{"compound": "Zr2VRe3", "space_group": "P63/mmc", "method": "SevenNet-l3i5 (machine-learned potential)", "atomic volume [A^3/atom]": 17.4}
{"compound": "IrRhCu6", "space_group": "P-6m2", "method": "r²SCAN+rVV10", "density of states N(E) averaged over approximately EF ± 0.4 eV [states/eV per atom]": 0.778}
{"compound": "Sr2HfSnO6", "space_group": "I4/m", "system": "substitutional lead on the tin site, 1-in-4 replacement", "method": "DFT-LDA", "substitution energy [eV]": 3.12}
{"compound": "WSSe", "space_group": "R3m", "system": "2D slab, 1-layer", "method": "HSE06@PBE", "remark": "doubtful", "conduction band minimum below the vacuum level [eV]": 2.92}